Simulation summary

At the r²SCAN+rVV10 level, La2Au2Bi (P4/mbm) shows a σ_abs/V for a small spherical nanoparticle in water at λ = 400–700 nm of 17 μm²/μm³ and a σ_abs/V for a small spherical nanoparticle in water at λ = 700–1350 nm of 5.5 μm²/μm³.
According to r2SCAN, monoclinic Pt2Ni5Mo2 (C2/m) has a σ_abs/V for a small spherical nanoparticle in water at λ = 400–700 nm of 7.8 μm²/μm³ and a σ_abs/V for a small spherical nanoparticle in water at λ = 700–1350 nm of 2.7 μm²/μm³.
According to r2SCAN, monoclinic RhNiSc4 (C2/c) has a σ_abs/V for a small spherical nanoparticle in water at λ = 400–700 nm of 17 μm²/μm³ and a σ_abs/V for a small spherical nanoparticle in water at λ = 700–1350 nm of 6.7 μm²/μm³.
According to r2SCAN, hexagonal ZnNiTa (P-62m) has a σ_abs/V for a small spherical nanoparticle in water at λ = 400–700 nm of 10 μm²/μm³ and a σ_abs/V for a small spherical nanoparticle in water at λ = 700–1350 nm of 4.2 μm²/μm³.
According to r2SCAN, hexagonal Zr5SiSb3 (P63/mcm) has a σ_abs/V for a small spherical nanoparticle in water at λ = 400–700 nm of 16 μm²/μm³ and a σ_abs/V for a small spherical nanoparticle in water at λ = 700–1350 nm of 4.0 μm²/μm³.
According to r2SCAN, monoclinic Au4Ag2Sr3 (C2/m) has a σ_abs/V for a small spherical nanoparticle in water at λ = 400–700 nm of 29 μm²/μm³ and a σ_abs/V for a small spherical nanoparticle in water at λ = 700–1350 nm of 11 μm²/μm³.
At the r2SCAN level, tetragonal Au5MgBaSi2 (P4/mmm) shows a σ_abs/V for a small spherical nanoparticle in water at λ = 400–700 nm of 22 μm²/μm³ and a σ_abs/V for a small spherical nanoparticle in water at λ = 700–1350 nm of 5.5 μm²/μm³.
According to r2SCAN, NiAs-type SnCu (P63/mmc) has a σ_abs/V for a small spherical nanoparticle in water at λ = 400–700 nm of 9.2 μm²/μm³ and a σ_abs/V for a small spherical nanoparticle in water at λ = 700–1350 nm of 2.7 μm²/μm³.
At the r2SCAN level, orthorhombic RuMn2 (Cmcm) shows a σ_abs/V for a small spherical nanoparticle in water at λ = 400–700 nm of 11 μm²/μm³ and a σ_abs/V for a small spherical nanoparticle in water at λ = 700–1350 nm of 3.7 μm²/μm³.
At the r2SCAN level, Ta2VRh9 (P4/mmm) shows a σ_abs/V for a small spherical nanoparticle in water at λ = 400–700 nm of 7.2 μm²/μm³ and a σ_abs/V for a small spherical nanoparticle in water at λ = 700–1350 nm of 2.6 μm²/μm³.
At the r2SCAN level, orthorhombic Ga5Cu3Ca (Cmcm) shows a σ_abs/V for a small spherical nanoparticle in water at λ = 400–700 nm of 11 μm²/μm³ and a σ_abs/V for a small spherical nanoparticle in water at λ = 700–1350 nm of 3.6 μm²/μm³.
At the r2SCAN level, La2RhZn16 (R3m) shows a σ_abs/V for a small spherical nanoparticle in water at λ = 400–700 nm of 15 μm²/μm³ and a σ_abs/V for a small spherical nanoparticle in water at λ = 700–1350 nm of 4.0 μm²/μm³.